Calculations on magnesium-doped ZnO, hexagonal BN-like polymorph with planarity enforced, 16.7% cation-site doping (unstressed, disorder represented by a single Zn$_{40}$Mg$_8$O$_{48}$ quasirandom cell) with DFT-PBEsol (remark: not checked against measurements) yield an energy above the wurtzite phase of 89.6 meV per formula unit.
Calculations on planar-constrained hexagonal h-AlN with 16.7% of the cations replaced by Li and 16.7% by V (unstressed, disorder represented by a single Al$_{32}$Li$_8$V$_8$N$_{48}$ quasirandom cell) with DFT-PBEsol (remark: not checked against measurements; a structure wasn't relaxed in its final electronic state; a structure has almost no gap, so the k-mesh may be too coarse; an electronic state is unsure; sensitive to the k-mesh or electronic state) yield an energy above the wurtzite phase of 2.2 meV per formula unit.
Calculations on layered hexagonal (held flat) AlN with Er on 4.17% of the cation sites (stress-free, one quasi-random Al46Er2N48 cell) with r²SCAN+rVV10 (remark: not checked against measurements) yield an energy above the wurtzite phase of 220.0 meV per formula unit.
With r²SCAN+rVV10, we obtain for lanthanum-doped Al$_{0.75}$Sc$_{0.25}$N, hexagonal BN-like polymorph with planarity enforced, 2.08% cation-site doping (unstressed, disorder represented by a single Al$_{35}$Sc$_{12}$LaN$_{48}$ quasirandom cell) (remark: not checked against measurements) an energy above the wurtzite phase of 141.3 meV per formula unit.
Calculations on layered hexagonal (held flat) Al0.67Sc0.33N with B on 12.5% of the cation sites (stress-free, one quasi-random Al26Sc16B6N48 cell) with HSE06 on r²SCAN+rVV10 geometries (remark: not checked against measurements) yield an energy above the wurtzite phase of 216.1 meV per formula unit.
Calculations on zinc-blende-type Ga$_{0.75}$Sc$_{0.25}$N alloyed with Lu at a cation fraction of 8.33% (unstressed, disorder represented by a single Ga$_{32}$Sc$_{12}$Lu$_4$N$_{48}$ quasirandom cell) with DFT-r2SCAN (remark: not checked against measurements) yield an energy above the wurtzite phase of 67.4 meV per formula unit.
Calculations on zinc-blende-type GaN alloyed with B at a cation fraction of 2.08% (unstressed, disorder represented by a single Ga$_{47}$BN$_{48}$ quasirandom cell) with r²SCAN+rVV10 (remark: not checked against measurements) yield an energy above the wurtzite phase of 12.0 meV per formula unit.
With DFT-PBEsol, we obtain for zinc blende Al0.75Sc0.25N with In on 8.33% of the cation sites (stress-free, one quasi-random Al32Sc12In4N48 cell) (remark: not checked against measurements) an energy above the wurtzite phase of 83.4 meV per formula unit.
Calculations on layered hexagonal (held flat) ZnO with Be on 25% of the cation sites (stress-free, one quasi-random Zn36Be12O48 cell) with DFT-r2SCAN (remark: not checked against measurements) yield an energy above the wurtzite phase of 180.2 meV per formula unit.
With DFT-PBEsol, we obtain for vacancy-compensated Zn-substituted B1-Al$_{0.67}$Sc$_{0.33}$N (dopant cation fraction 6.25%, 2.08% of N sites empty) (unstressed, disorder represented by a single Al$_{29}$Sc$_{16}$Zn$_3$N$_{47}$ quasirandom cell) (remark: the same calculation in r2SCAN+rVV10 missed its lab check) an energy above the wurtzite phase of 31.9 meV per formula unit.
With DFT (LDA), we obtain for layered hexagonal (held flat) ZnO with uncompensated vacancies on 6.25% of the O sites (Zn$_{48}$O$_{45}$ periodic cell, no epitaxial constraint, relaxed lattice) (remark: not checked against measurements) an energy above the wurtzite phase of 137.2 meV per formula unit.
Calculations on zinc-blende-type AlN alloyed with La at a cation fraction of 25% (unstressed, disorder represented by a single Al$_{36}$La$_{12}$N$_{48}$ quasirandom cell) with DFT-r2SCAN (remark: not checked against measurements) yield an energy above the wurtzite phase of 100.9 meV per formula unit.
With DFT-PBEsol, we obtain for B1-phase AlN with Ga occupying 66.7% of cation sites (unstressed, disorder represented by a single Ga$_{32}$Al$_{16}$N$_{48}$ quasirandom cell) (remark: the same calculation in r2SCAN+rVV10 missed its lab check) an energy above the wurtzite phase of 678.8 meV per formula unit.
Calculations on zinc-blende-type AlN alloyed with Sc at a cation fraction of 33.3% (unstressed, disorder represented by a single Al$_{32}$Sc$_{16}$N$_{48}$ quasirandom cell) with DFT-PBEsol (remark: not checked against measurements) yield an energy above the wurtzite phase of 50.6 meV per formula unit.
With DFT-r2SCAN, we obtain for layered hexagonal (held flat) GaN with Lu on 8.33% of the cation sites (stress-free, one quasi-random Ga44Lu4N48 cell) (remark: not checked against measurements) an energy above the wurtzite phase of 422.8 meV per formula unit.
With HSE06 on r²SCAN+rVV10 geometries, we obtain for sphalerite-type Al$_{0.67}$Sc$_{0.33}$N with Hf occupying 6.25% of the cation sublattice and compensating vacancies occupying 2.08% of it (unstressed, disorder represented by a single Al$_{28}$Sc$_{16}$Hf$_3$N$_{48}$ quasirandom cell) (remark: not checked against measurements) an energy above the wurtzite phase of 146.8 meV per formula unit.
With DFT-r2SCAN, we obtain for sphalerite-type GaN with Ge occupying 18.8% of the cation sublattice and compensating vacancies occupying 6.25% of it (unstressed, disorder represented by a single Ga$_{36}$Ge$_9$N$_{48}$ quasirandom cell) (remark: not checked against measurements) an energy above the wurtzite phase of 27.8 meV per formula unit.
Calculations on B1-phase GaN with Sc occupying 41.7% of cation sites (unstressed, disorder represented by a single Ga$_{28}$Sc$_{20}$N$_{48}$ quasirandom cell) with r²SCAN+rVV10 (remark: this method missed its lab check) yield an energy above the wurtzite phase of 235.5 meV per formula unit.
With HSE06 on r²SCAN+rVV10 geometries, we obtain for B1-phase AlN with B occupying 8.33% of cation sites (unstressed, disorder represented by a single Al$_{44}$B$_4$N$_{48}$ quasirandom cell) (remark: the same calculation in r2SCAN+rVV10 missed its lab check) an energy above the wurtzite phase of 371.5 meV per formula unit.
Calculations on planar-constrained hexagonal h-AlN with 25% of the cations replaced by Zn and 25% by Hf (unstressed, disorder represented by a single Al$_{24}$Zn$_{12}$Hf$_{12}$N$_{48}$ quasirandom cell) with DFT (LDA) (remark: not checked against measurements) yield an energy above the wurtzite phase of 88.4 meV per formula unit.
With DFT-r2SCAN, we obtain for zinc blende Al0.67Sc0.33N with P on 8.33% of the anion sites (unstressed, disorder represented by a single Al$_{32}$Sc$_{16}$P$_4$N$_{44}$ quasirandom cell) (remark: not checked against measurements) an energy above the wurtzite phase of 104.1 meV per formula unit.
With HSE06 on r²SCAN+rVV10 geometries, we obtain for planar-constrained hexagonal h-AlN with 8.33% of the cations replaced by Zn and 4.17% by V (unstressed, disorder represented by a single Al$_{42}$Zn$_4$V$_2$N$_{48}$ quasirandom cell) (remark: not checked against measurements) an energy above the wurtzite phase of 214.1 meV per formula unit.
With r²SCAN+rVV10, we obtain for boron-doped AlN, hexagonal BN-like polymorph with planarity enforced, 20.8% cation-site doping (unstressed, disorder represented by a single Al$_{38}$B$_{10}$N$_{48}$ quasirandom cell) (remark: not checked against measurements) an energy above the wurtzite phase of 319.5 meV per formula unit.
With HSE06 on r²SCAN+rVV10 geometries, we obtain for zinc-blende-type AlN alloyed with Ca and Zr at cation fractions of 12.5% and 12.5%, respectively (unstressed, disorder represented by a single Al$_{36}$Ca$_6$Zr$_6$N$_{48}$ quasirandom cell) (remark: not checked against measurements) an energy above the wurtzite phase of 82.1 meV per formula unit.
With HSE06 on r²SCAN+rVV10 geometries, we obtain for boron-doped AlN, hexagonal BN-like polymorph with planarity enforced, 2.08% cation-site doping (unstressed, disorder represented by a single Al$_{47}$BN$_{48}$ quasirandom cell) (remark: not checked against measurements) an energy above the wurtzite phase of 235.7 meV per formula unit.
With r²SCAN+rVV10, we obtain for magnesium-doped ZnO, hexagonal BN-like polymorph with planarity enforced, 75% cation-site doping (unstressed, disorder represented by a single Mg$_{36}$Zn$_{12}$O$_{48}$ quasirandom cell) (remark: not checked against measurements) an energy above the wurtzite phase of -52.0 meV per formula unit.
With HSE06 on r²SCAN+rVV10 geometries, we obtain for zinc-blende-type AlN alloyed with In at a cation fraction of 16.7% (unstressed, disorder represented by a single Al$_{40}$In$_8$N$_{48}$ quasirandom cell) (remark: not checked against measurements) an energy above the wurtzite phase of 37.8 meV per formula unit.
With r²SCAN+rVV10, we obtain for rs-Al$_{0.75}$Sc$_{0.25}$N doped with 2.08 cation% Zn and 2.08 anion% O (unstressed, disorder represented by a single Al$_{35}$Sc$_{12}$ZnN$_{47}$O quasirandom cell) (remark: this method missed its lab check) an energy above the wurtzite phase of 165.7 meV per formula unit.
With r²SCAN+rVV10, we obtain for zinc-blende-type ZnO alloyed with Cd at a cation fraction of 41.7% (unstressed, disorder represented by a single Zn$_{28}$Cd$_{20}$O$_{48}$ quasirandom cell) (remark: not checked against measurements) an energy above the wurtzite phase of 13.3 meV per formula unit.
With DFT-PBEsol, we obtain for zinc blende Al0.75Sc0.25N with Si on 12.5% of the cation sites and compensating vacancies on 4.17% of the cation sites (stress-free, one quasi-random Al28Sc12Si6N48 cell) (remark: not checked against measurements) an energy above the wurtzite phase of 81.6 meV per formula unit.
Calculations on B1-phase Al$_{0.67}$Sc$_{0.33}$N with B occupying 4.17% of cation sites (unstressed, disorder represented by a single Al$_{30}$Sc$_{16}$B$_2$N$_{48}$ quasirandom cell) with DFT-PBEsol (remark: the same calculation in r2SCAN+rVV10 missed its lab check) yield an energy above the wurtzite phase of 43.7 meV per formula unit.
With DFT-PBEsol, we obtain for zinc-blende-type AlN alloyed with Er at a cation fraction of 25% (unstressed, disorder represented by a single Al$_{36}$Er$_{12}$N$_{48}$ quasirandom cell) (remark: not checked against measurements) an energy above the wurtzite phase of 104.1 meV per formula unit.